Q: What does r²SCAN give for an unsupported 1.1-nm-thick nanosheet with (100) faces, made of CuAl2 (copper dialuminide) in I4/mcm, tetragonal (11-layer slab, Al-terminated on both sides, outermost Al–Al interlayer spacing 1.09 Å before relaxation, ordered O adlayer on the top surface at 3.5 atoms/nm²) (remark: partly reconstructed from the ideal cut)?
A: The adsorption height of O relative to the highest film atom is -0.35 Å and the shortest O–Al adsorbate–substrate distance is 1.83 Å.

Task: estimate the r²SCAN result for an unsupported 0.71-nm-thick nanosheet with (111) faces, made of Au (gold) in Fm-3m, cubic (slab of 3 atomic layers, ordered O adlayer (6.8 atoms/nm²) on the top surface) (remark: partly reconstructed from the ideal cut; the adsorbed layer is unstable against desorbing as molecules).
Answer: adsorption height of O relative to the highest film atom 0.54 Å and shortest O–Au adsorbate–substrate distance 2.03 Å